Computed values

α-cristobalite SiO2(101) terminated by 4.9 non-geminal single silanol groups per nm², reaction O-H* + Cr(acac)3 → O-Cr(acac)2* + Hacac (first ligand exchange), 1.63 nm² cell by RPBE//r²SCAN+rVV10 (remark: r2SCAN+rVV10 missed its lab check on barriers; a structure isn't fully relaxed; the saddle may be that of another motion) → apparent barrier referenced to separated reactants 1.65 eV